First-principles data

| compound | symmetry | method | remark | result |
|---|---|---|---|---|
| rhombohedral GeTaCSn | R3m | rVV10 | - | mass density 7.713 g cm⁻³; mean NN distance 2.308 Å; lattice constant a 3.316 Å; average nearest-neighbor distance at the 3-coordinate Ta site 2.063 Å |
| monoclinic In₂Ga₂AsPSb₂ | Pm | PET-OMat-S+D3(BJ) (machine-learned potential) | without LO-TO splitting | maximum zone-center phonon frequency (no LO-TO splitting) 308 cm⁻¹ |